According to BEEF-vdW, the (11-20) surface of La2Ni2GeSi (space group P-6m2) (4.1 Å film) has a density of states within about 0.2 eV of the Fermi level of 1.230 states/eV per atom.

According to N12, the Ag2Cu3In(010) surface (space group Cm) (film thickness 9.1 Å) has a density of states within about 0.2 eV of the Fermi level of 0.387 states/eV per atom.

According to r2SCAN, the EuHg(110) surface (space group Pm-3m) (film thickness 8.1 Å) (remark: doubtful) has a density of states within about 0.2 eV of the Fermi level of 1.067 states/eV per atom.

According to PBEsol, the LaScNi2Sn2(10-10) surface (space group P-3m1) (film thickness 3.8 Å) has a density of states within about 0.2 eV of the Fermi level of 1.408 states/eV per atom.

According to r2SCAN, Mg3Y3PtSi2 (space group P-62m) has a density of states within about 0.2 eV of the Fermi level of 0.337 states/eV per atom.

At the LDA level, the Mo2GaC MAX phase(10-10) surface (space group P63/mmc) (film thickness 13.1 Å) shows a density of states within about 0.2 eV of the Fermi level of 0.793 states/eV per atom.

At the HSE06 level, the NbNi3(0001) surface (space group R-3m) (film thickness 19.2 Å) shows a density of states within about 0.2 eV of the Fermi level of 0.272 states/eV per atom.

According to TM, the (110) surface of HfPdCuIn (space group F-43m) (11.3 Å film) has a density of states within about 0.2 eV of the Fermi level of 0.569 states/eV per atom.